ordered CdSi₀.₅Ge₀.₅As₂ (I-4), neutral As_Cd defect (site 1 of 2), 32-atom cell, chemical potentials of the pure elements
functional: DFT (LDA)
remark: doubtful: it includes the strain energy of another functional's geometry
energy of formation: 1.7 eV

wurtzite AlAs (P63mc), neutral Al vacancy, 36-atom cell, As-rich
functional: DFT (LDA)
remark: doubtful: it includes the strain energy of another functional's geometry
energy of formation: 3.3 eV